Calculated properties

rhombohedral indium gallium zinc oxide [R3m], oxygen-site hydrogen (H_O), site 3a, first shell 1 × Ga and 3 × Zn at 1.98 Å on average, μi = μi(elemental) | rev-vdW-DF2 with HSE06 band edges (remark: not checked against measurements) | defect formation energy at mid-gap: 2.22 eV | q minimizing the formation energy E_f(q) at EF = Eg/2 above the VBM: 1 e
monoclinic GaAl₇N₈ [Cm], gallium-site tantalum (Ta_Ga), chemically ordered alloy, elemental reservoirs (Δμi = 0 for all species) | DFT-HSE06 (remark: a hybrid suits this metal reservoir poorly; not checked against measurements) | defect formation energy at mid-gap: 0.62 eV | q minimizing the formation energy E_f(q) at EF = Eg/2 above the VBM: 2 e | formation energy in the +2 charge state with the Fermi level at the valence band maximum: -4.61 eV | formation energy in the +1 charge state with the Fermi level at the valence band maximum: -1.32 eV | formation energy in the 0 charge state with the Fermi level at the valence band maximum: 2.67 eV | formation energy in the -1 charge state with the Fermi level at the valence band maximum: 7.78 eV
2H-aluminum nitride, aluminum-site hafnium (Hf_Al), each chemical potential set to the energy per atom of the pure element | rev-vdW-DF2 with HSE06 band edges (remark: not checked against measurements) | defect formation energy at mid-gap: 0.85 eV | q minimizing the formation energy E_f(q) at EF = Eg/2 above the VBM: 1 e
α-quartz SiO2 [P3221], interstitial Mg, with the pure elements as reservoirs | r2SCAN with HSE06 band edges (remark: a lower state may be missing; an unsure finite-size correction; not checked against measurements) | defect formation energy at mid-gap: -0.32 eV | q minimizing the formation energy E_f(q) at EF = Eg/2 above the VBM: 2 e
ScAl7N8 [Cm], interstitial Cr, an ordered alloy, with the pure elements as reservoirs | r2SCAN with HSE06 band edges (remark: a lower state may be missing; an unsure finite-size correction; not checked against measurements) | defect formation energy at mid-gap: 4.82 eV | q minimizing the formation energy E_f(q) at EF = Eg/2 above the VBM: 2 e
β-Si3N4 [P63/m], Re on Si's site, with the pure elements as reservoirs | DFT-HSE06 (remark: a hybrid suits this metal reservoir poorly; not checked against measurements) | defect formation energy at mid-gap: 6.09 eV | q minimizing the formation energy E_f(q) at EF = Eg/2 above the VBM: 0.00 e | formation energy in the +2 charge state with the Fermi level at the valence band maximum: 3.15 eV | formation energy in the +1 charge state with the Fermi level at the valence band maximum: 3.93 eV | formation energy in the 0 charge state with the Fermi level at the valence band maximum: 6.09 eV | formation energy in the -1 charge state with the Fermi level at the valence band maximum: 9.56 eV
wurtzite CdSe [P63mc], interstitial Zn, with the pure elements as reservoirs | DFT-HSE06 (remark: a lower state may be missing; the guest may have taken a host atom's site; not checked against measurements) | defect formation energy at mid-gap: 0.33 eV | q minimizing the formation energy E_f(q) at EF = Eg/2 above the VBM: 2 e | formation energy in the +2 charge state with the Fermi level at the valence band maximum: -1.25 eV
wurtzite beryllium oxide [P6₃mc], oxygen-site phosphorus (P_O), each chemical potential set to the energy per atom of the pure element | r2SCAN with HSE06 band edges (remark: not checked against measurements) | defect formation energy at mid-gap: 11.24 eV | q minimizing the formation energy E_f(q) at EF = Eg/2 above the VBM: -1 e
zinc-blende boron phosphide [F-43m], interstitial tantalum (Taᵢ), each chemical potential set to the energy per atom of the pure element | rev-vdW-DF2 with HSE06 band edges (remark: a lower state may be missing; not checked against measurements) | defect formation energy at mid-gap: 6.84 eV | q minimizing the formation energy E_f(q) at EF = Eg/2 above the VBM: 1 e
antimonselite (antimony triselenide), antimony-site gallium (Ga_Sb), Wyckoff 4c, CN = 5 (Se), d_avg = 2.84 Å, μi = μi(elemental phase) | rev-vdW-DF2 with HSE06 band edges (remark: not checked against measurements) | defect formation energy at mid-gap: -0.09 eV | q minimizing the formation energy E_f(q) at EF = Eg/2 above the VBM: 0.00 e
cubic yttria, yttrium-site gold (Au_Y), Wyckoff 24d, CN = 6 (O), d_avg = 2.28 Å, μi = μi(elemental phase) | rev-vdW-DF2 with HSE06 band edges (remark: not checked against measurements) | defect formation energy at mid-gap: 9.77 eV | q minimizing the formation energy E_f(q) at EF = Eg/2 above the VBM: -2 e
cubic aluminum arsenide, aluminum-site tin (Sn_Al), each chemical potential set to the energy per atom of the pure element | r2SCAN with HSE06 band edges (remark: not checked against measurements) | defect formation energy at mid-gap: 1.26 eV | q minimizing the formation energy E_f(q) at EF = Eg/2 above the VBM: 1 e